compound  symmetry  system  method  result
rhombohedral CaCuNiZn  R3m, #160  -  r²SCAN  field gradient Vzz (Ca) -3.57 ×10²¹ V/m²; field gradient's asymmetry (Ca) 0.00; quadrupole coupling size (Ca) 3.52 MHz; highest NQR line (Ca) 0.755 MHz; field gradient Vzz (Ni) 3.12 ×10²¹ V/m²; field gradient's asymmetry (Ni) 0.00
ZrFe4Ir  F-43m  193Ir Mössbauer spectrum  r²SCAN  isomer shift against Ir metal (Ir) 0.36 mm/s; quadrupole splitting (Ir) 0.00 mm/s
Y3Pt3Si2  Pnma  -  r²SCAN  volume 20 Å³ per atom
monoclinic AuBaBiSe3  P2_1/m, #11  -  r2SCAN shifted to the HSE06 gap + SOC  refractive index at long wavelengths 3.19; electronic permittivity 10.2; refractive index at 589 nm 3.78; birefringence at long wavelengths 0.189; birefringence at 589 nm 0.108; onset of direct absorption at 1 per μm 1.33 eV
monoclinic FO3SbSe  P2_1/m, #11  -  r2SCAN+rVV10  mean Bader basin volume (Sb) 18.4 Å³; mean Bader basin volume (Se) 17.4 Å³; mean Bader basin volume (O) 15.4 Å³; mean Bader basin volume (F) 15.0 Å³
La2Ni4PtGe3  P-4m2  -  r²SCAN  formation energy -0.7 eV per atom
orthorhombic Au2Cu3Zn8  Cmmm, #65  -  r²SCAN  interband ε2 (3 eV) 8.0; interband ε2 (5 eV) 3.7
orthorhombic C2I3N2Rb  Pmmn, #59  -  r2SCAN+rVV10  field gradient Vzz (N) -7.28 ×10²¹ V/m²; field gradient's asymmetry (N) 0.00; quadrupole coupling size (N) 3.60 MHz; highest NQR line (N) 2.70 MHz
monoclinic C14H14N4O3S  P2_1, #4  -  r2SCAN+rVV10  electron density of states mass 4.4 m_e; effective density of conduction states at 300 K 2.3e+20 per cm³; distance to the next conduction band 0.00 eV; hole mass 24 m_e; hole density of states mass 17 m_e; effective density of valence states at 300 K 1.8e+21 per cm³
monoclinic Ba2H6NiO6  P2_1/c, #14  -  r2SCAN+U  field gradient Vzz (Ba) 5.90 ×10²¹ V/m²; field gradient's asymmetry (Ba) 0.60; quadrupole coupling size (Ba) 33.6 MHz; highest NQR line (Ba) 17.8 MHz; field gradient Vzz (Ni) 5.61 ×10²¹ V/m²; field gradient's asymmetry (Ni) 0.35
rhombohedral F6FePd  R-3, #148  -  r2SCAN+U shifted to the HSE06 gap  refractive index at 589 nm (across c) 1.91; refractive index at 589 nm (along c) 1.95
tetragonal Pd4Sn2Sr  P4_2/mnm, #136  -  r²SCAN  formation energy -0.6 eV per atom